Computed values

Cu2NiO3 (space group C2/m) by r2SCAN+U → modulus of rigidity 66 GPa, Young's modulus (Y) 174 GPa